Simulation summary

1. pyrochlore Lu2Hf2O7: PBEsol ν_VRH 0.273, polycrystalline longitudinal sound velocity 5.623 km/s, aggregate shear-wave velocity VS 3.144 km/s, θD from the mean sound velocity 448.9 K
2. NaIrS2 (P-3m1): PET-MAD-S 1.6 (machine-learned potential) lowest ω_opt(Γ) (< 0 if imaginary) 141.9 cm^-1
3. MoZnSb (I4mm): PET-OMAD-S (machine-learned potential) lowest ω_opt(Γ) (< 0 if imaginary) 155.0 cm^-1
4. Sc2IrNi3 (R-3m): PBEsol ρ(300 K) 34.5 μΩ cm